## ZrNb2Ti3Ge2Si in Amm2
r2SCAN results
remark: doubtful: two programs disagree under PBEsol
extinction coefficient at 589 nm: 3.823

## La6GeTe3S2 in C2/m, -1.2% uniaxial strain along [010]
HSE06 results
volume: 30.2 Å³ per atom

## thortveitite-type In2Ge2O7 in C2/m
HSE06 results
shortest distance from Ge to its first shell of neighbours: 1.720 Å
longest distance from Ge to its first shell of neighbours: 1.752 Å

## CaLa5S8 in I-4
BLYP results
density of states within about 0.4 eV of the Fermi level: 0.595 states/eV per atom

## WMo3N4 in C2/m, +2% axial strain along [001] at fixed cross-section
SevenNet-0 (machine-learned potential) results
energy relative to the unstrained cell: 5.673 meV/atom
uniaxial stress, positive in tension: 8.900 GPa

## Nb6GeSb in Pm-3
LDA results
remark: doubtful: the average over energy may be far from the value at the Fermi level itself, and can even change the other way
density of states within about 0.2 eV of the Fermi level: 1.183 states/eV per atom

## Ga3AlN2As2 in Pm, +1% biaxial strain in the (001) plane
PET-OMat-S (machine-learned potential) results
energy relative to the unstrained cell: 1.733 meV/atom
mean in-plane stress, positive in tension: 1.660 GPa

## CuCoNiSn2 in P3m1
RPA@r²SCAN results
formation energy: 0.00 eV per atom

## Al3B3As4Sb2 in P3m1
MACE-MPA-0 (machine-learned potential) results
formation energy: 0.11 eV per atom

## BaCu4Sb2 in R-3m
HSE06 results
calculated band gap: 0.00 eV

## Sc6Ru4FeCo in P4/mmm, +3% uniaxial strain along [100]
HSE06 results
magnetic moment: 0.27 μB per atom

## 1T-HfS2 in P-3m1, +2% uniaxial strain along [0001]
LDA results
electron effective mass: 0.56 electron masses

## Ti3InO in Cmcm, pressurized to 9 GPa
PBEsol+DMFT results
largest lasting moment of a d shell in the paramagnet: 0.212 μB
largest instantaneous moment of a d shell: 1.641 μB
mass enhancement of the quasiparticles: 1.276

## Ag2CuAl4 in R-3m, in the Ni2CuAl4 lattice
r2SCAN results
mean distance to the nearest neighbour: 2.427 Å
mean distance from the Ag site to its 11 nearest neighbours: 2.577 Å

## Zr5TaSi4 in P4/m, (001) biaxial strain, ε = +2.4%
r2SCAN results
lattice constant a: 7.143 Å
lattice constant c: 3.649 Å
density: 6.684 g/cm³
mean distance to the nearest neighbour: 2.659 Å
shortest distance from Si to its first shell of neighbours: 2.496 Å
longest distance from Si to its first shell of neighbours: 2.861 Å

## Cu4ZnHgGe2S2Se6 in Cm, (001) biaxial strain, ε = -1.5%
SevenNet-l3i5+D3(BJ) (machine-learned potential) results
volume: 21.1 Å³ per atom

## Pb4SnSe3Te2 in I4mm
MS2 results
calculated band gap: 0.42 eV

## In5GaAs3Sb3 in Pmm2
PBEsol+D3 results
remark: doubtful: it includes the strain energy of another functional's geometry
formation energy: -0.12 eV per atom

## C4H4GaI3N2 in P-1
HSE06+D3(BJ) results
remark: doubtful
electron effective mass: 5.10 electron masses

## CdClI in P2_1/m
rev-vdW-DF2 results
shear modulus (Hill average): 7.13 GPa
Young's modulus (Hill average): 18.62 GPa
Poisson's ratio (Hill average): 0.306

## FeCoIn in I4mm
BEEF-vdW results
volume: 14.8 Å³ per atom

## Ag7Ga in Pmmm
GFN1-xTB (tight binding) results
bulk modulus: 96 GPa

## TiAlMo5 in Fmm2, pressurized to 6 GPa
r2SCAN results
longest distance from Mo to its first shell of neighbours: 2.717 Å
change in volume: -2.571 %

## PdAgSn6 in R-3, in the NiAgSn6 lattice
HSE06 results
calculated band gap: 0.00 eV

## Y4Ir3Au in P4/mmm, +2% [100] uniaxial strain
MACE-MPA-0 (machine-learned potential) results
volume: 21.2 Å³ per atom

## TiS3 (titanium trisulfide) in P2_1/m, strained +1.8% in shear between [100] and [010]
HSE06+D3 results
calculated band gap: 1.01 eV
expt.: unstrained TiS3 (P21/m): band gap = 1.3 eV

## NbTaSi3C5 in P3m1
vdW-DF-C09 results
density of states within about 0.2 eV of the Fermi level: 0.384 states/eV per atom

## Cu3Sn in P6_3/mmc, (11-20) biaxial strain, ε = +2.4%
PBEsol results
reflectance at 589 nm: 66.62 %
refractive index at 193 nm: 1.079
extinction coefficient at 193 nm: 2.104

## Ni2Ge (dinickel germanide) in P6_3/mmc
rMS-RPBEl results
remark: doubtful: it includes the strain energy of another functional's geometry
formation energy: -0.33 eV per atom
expt.: Ni2Ge (Pnma): formation enthalpy = -110.1 kJ/mol, or -0.3804 eV/atom

## α-lithium nitride, (0001) biaxial strain, ε = +2%
AM05 results
energy relative to the unstrained cell: 3.778 meV/atom
mean in-plane stress, positive in tension: 2.751 GPa

## MnS6F2 in C2/m, (010) biaxial strain, ε = -1.2%
M11 results
largest spin moment on one atom: 4.784 μB

## LaPtSbO6 in P-31c
PBEsol results
volume: 13.8 Å³ per atom